Calculated properties

[HSE06@PBE] monoclinic CdHg5Se6 (C2, monoclinic): calculated energy band gap = 1.36 eV
[DFT (LDA)] orthorhombic zirconium(IV) silicate (ZrSiO4) (Amm2, orthorhombic): density ρ = 2.227 g/cm³, avg. NN distance r_NN = 1.695 Å, lattice parameter a = 9.387 Å, b = 5.799 Å, c = 10.04 Å; vs measured: ZrSiO4 (phase not stated): density = 4.56 g/cm³ (theoretical density)
[DFT-PBE] MgZnO2 (P3m1), +2% biaxial strain in the (0001) plane (remark: without LO-TO splitting): highest phonon wavenumber at q = 0 (without LO–TO splitting) = 500 cm⁻¹
[DFT-PBEsol] rhombohedral InGaNSb (R3m, rhombohedral), +2% (0001) biaxial strain: average volume per atom = 21.9 Å³/atom